Computed values

r2SCAN+rVV10 predicts that the reaction SnCl2(g) + H* → SnHCl2* (insertion in a surface bond) at a surface Si atom on hydrogen-covered (110) surface of silicon (slab area 1.25 nm² per cell) has a TS bond length of the new Sn-Si bond of 2.64 Å, a TS bond length of the new Sn-H bond of 1.87 Å, a TS bond length of the scissile Si-H bond of 2.20 Å and a lower bound on the magnitude of the unstable-mode frequency at the transition state of 335 1/cm.